r2SCAN meta-GGA predicts that ZnAg2KF5 (#71) has a field gradient Vzz (Zn) of 0.54 ×10²¹ V/m², a field gradient's asymmetry (Zn) of 0.30, a quadrupole coupling size (Zn) of 1.58 MHz and a highest NQR line (Zn) of 0.465 MHz.

r2SCAN meta-GGA gives ScZr4In5 (P4/mmm) a site moments (Sc) of 0.43 μB.